According to DFT (PBE), Pd<sub>4</sub>SiGe<sub>3</sub> in Pm has a density of states within about 0.4 eV of the Fermi level of 0.275 states/eV per atom. According to SevenNet-l3i5 (machine-learned potential), In<sub>3</sub>PSbAs in Pmm2 has an energy of formation of -0.19 eV per atom. At the HSE06@PBE level, a sheet of α-MgCl2 in R-3m (4 layers) shows an electron affinity of 1.93 eV. According to DFT-LDA, germanium substituting for phosphorus (site 2 of 3) in Nb<sub>4</sub>AsP<sub>3</sub> in Cm (under +1% of biaxial strain in the (001) plane ({101} on the underlying tetragonal axes), 1 in 9) (remark: doubtful) has a density of states within about 0.4 eV of the Fermi level of 0.328 states/eV per atom. According to DFT-LDA, an ultrathin sheet of NbWS<sub>4</sub> in C2/m (2 layers) has a work function of 6.11 eV. According to r2SCAN+rVV10, a neutral V_Al center in Al2YLuO6 in #44 (40-site supercell) has a net spin moment of the cell of 3 μB and a largest spin moment on one atom of 0.487 μB. At the r2SCAN meta-GGA level, a neutral gold antisite on the lithium site (next to 4 Ge and 4 Li) in Li<sub>2</sub>AuGe in F-43m (32-atom cell, from the pure elements) shows a defect formation energy of 1.22 eV. At the DFT (PBEsol) level, a neutral phosphorus self-interstitial in lithium cobalt(II) phosphate in I-4 (35-atom cell) shows a largest shift of a host atom of 1.604 Å.